DFT results

## vacancy-compensated Mg-doped Pca2₁ HfO2, Mg on 6.25% of cation sites and vacancies on 3.12% of O sites, (111) layer biaxially strained by -2%, one Hf30Mg2O62 quasirandom cell, no configurational averaging
r2SCAN+rVV10 results
mean Z* of Mg: 2.27 e
mean Z* of Hf: 5.13 e
mean Z* of O: -2.56 e